First-principles data

According to r2SCAN, Zn4MnSe4S (Imm2) (at 300 K) has a Λ_median of heat-carrying phonons of 210 nm, a median phonon group velocity (heat-carrying modes) of 2.3 km/s and a τ_median of heat-conducting phonons of 83 ps.
According to r2SCAN, hexagonal Ce3MgAlS7 (P63) (300 K) has a Λ_median of heat-carrying phonons of 45 nm, a median phonon group velocity (heat-carrying modes) of 2.4 km/s and a τ_median of heat-conducting phonons of 15 ps.
At the r2SCAN level, Cu2ZnSnS4 (Pmn21) (at 300 K) shows a Λ_median of heat-carrying phonons of 200 nm, a median phonon group velocity (heat-carrying modes) of 2.3 km/s and a τ_median of heat-conducting phonons of 74 ps.
According to r2SCAN+rVV10, trigonal Sr3Se2S (P-3m1) (300 K) has a Λ_median of heat-carrying phonons of 33 nm, a median phonon group velocity (heat-carrying modes) of 2.2 km/s and a τ_median of heat-conducting phonons of 15 ps.
According to r2SCAN+rVV10, Sr2ZnBiAs (Cmc21) (at 600 K) has a Λ_median of heat-carrying phonons of 11 nm, a median phonon group velocity (heat-carrying modes) of 1.8 km/s and a τ_median of heat-conducting phonons of 6.1 ps.
According to r2SCAN, tetragonal RbK2Zn2F7 (I4/mmm) (300 K) has a Λ_median of heat-carrying phonons of 11 nm, a median phonon group velocity (heat-carrying modes) of 2.4 km/s and a τ_median of heat-conducting phonons of 4.6 ps.
According to r2SCAN+U, triclinic AgCrOF4 (P-1) (300 K) has a Λ_median of heat-carrying phonons of 7.4 nm, a median phonon group velocity (heat-carrying modes) of 2.9 km/s and a τ_median of heat-conducting phonons of 2.8 ps.
At the r2SCAN+rVV10 level, hexagonal WMoS4 (P-6m2) (300 K) shows a Λ_median of heat-carrying phonons of 280 nm, a median phonon group velocity (heat-carrying modes) of 3.2 km/s and a τ_median of heat-conducting phonons of 59 ps.
At the r2SCAN level, beta-calcium nitride (600 K) shows a Λ_median of heat-carrying phonons of 15 nm, a median phonon group velocity (heat-carrying modes) of 3.5 km/s and a τ_median of heat-conducting phonons of 3.6 ps.
According to r2SCAN, AgMnCr4Se8 (F-43m) (at 600 K) has a Λ_median of heat-carrying phonons of 54 nm, a median phonon group velocity (heat-carrying modes) of 1.9 km/s and a τ_median of heat-conducting phonons of 19 ps.
According to r2SCAN+U, monoclinic Sr2Mn(BO3)2 (C2/m) (300 K) has a Λ_median of heat-carrying phonons of 13 nm, a median phonon group velocity (heat-carrying modes) of 2.9 km/s and a τ_median of heat-conducting phonons of 3.9 ps.
At the r2SCAN level, SrEr2S4 (Pnma) (at 300 K) shows a Λ_median of heat-carrying phonons of 38 nm, a median phonon group velocity (heat-carrying modes) of 2.2 km/s and a τ_median of heat-conducting phonons of 12 ps.
At the r2SCAN level, cubic Li3AlN2 (lithium aluminum nitride) (Ia-3) (600 K) shows a Λ_median of heat-carrying phonons of 17 nm, a median phonon group velocity (heat-carrying modes) of 6.2 km/s and a τ_median of heat-conducting phonons of 2.3 ps.
At the r2SCAN level, orthorhombic In2SnTeO8 (Cmmm) (300 K) shows a Λ_median of heat-carrying phonons of 62 nm, a median phonon group velocity (heat-carrying modes) of 3.5 km/s and a τ_median of heat-conducting phonons of 16 ps.
According to r2SCAN, orthorhombic CaSc2S4 (Pnma) (600 K) has a Λ_median of heat-carrying phonons of 6.3 nm, a median phonon group velocity (heat-carrying modes) of 3.2 km/s and a τ_median of heat-conducting phonons of 1.9 ps.
According to r2SCAN+U, Lu2NiMnO6 (P21/c) (at 600 K) has a Λ_median of heat-carrying phonons of 26 nm, a median phonon group velocity (heat-carrying modes) of 2.8 km/s and a τ_median of heat-conducting phonons of 8.1 ps.
At the r2SCAN level, rhombohedral Bi2MgHfO6 (R3) (300 K) shows a Λ_median of heat-carrying phonons of 40 nm, a median phonon group velocity (heat-carrying modes) of 2.4 km/s and a τ_median of heat-conducting phonons of 14 ps.
At the r2SCAN level, monoclinic Zn3Ta2O8 (C2/c) (300 K) shows a Λ_median of heat-carrying phonons of 98 nm, a median phonon group velocity (heat-carrying modes) of 2.4 km/s and a τ_median of heat-conducting phonons of 32 ps.
At the r2SCAN level, MgTaNbO6 (P21212) (at 600 K) shows a Λ_median of heat-carrying phonons of 22 nm, a median phonon group velocity (heat-carrying modes) of 2.9 km/s and a τ_median of heat-conducting phonons of 6.7 ps.
At the r2SCAN level, rhombohedral La3YO6 (R-3) (300 K) shows a Λ_median of heat-carrying phonons of 93 nm, a median phonon group velocity (heat-carrying modes) of 2.6 km/s and a τ_median of heat-conducting phonons of 28 ps.
According to r2SCAN, trigonal YInTeO6 (P-31c) (600 K) has a Λ_median of heat-carrying phonons of 27 nm, a median phonon group velocity (heat-carrying modes) of 3.0 km/s and a τ_median of heat-conducting phonons of 6.8 ps.
At the r2SCAN level, alpha-triphosphorus pentanitride (C2/c) (600 K) shows a Λ_median of heat-carrying phonons of 2.9 nm, a median phonon group velocity (heat-carrying modes) of 4.1 km/s and a τ_median of heat-conducting phonons of 0.76 ps.
At the r2SCAN+U level, tetragonal K4CoO4 (P42/nmc) (300 K) shows a Λ_median of heat-carrying phonons of 13 nm, a median phonon group velocity (heat-carrying modes) of 2.3 km/s and a τ_median of heat-conducting phonons of 4.2 ps.
According to r2SCAN+rVV10, tetragonal Ga2Se5 (I4/m) (600 K) has a Λ_median of heat-carrying phonons of 26 nm, a median phonon group velocity (heat-carrying modes) of 2.0 km/s and a τ_median of heat-conducting phonons of 10 ps.